When Sn4S3O3 (Cm) is calculated with rev-vdW-DF2 (remark: doubtful: it includes the strain energy of another functional's geometry), the alloy formation enthalpy from the C2/m parent compounds Sn2O3 and Sn2S3 is 76.61 meV per atom.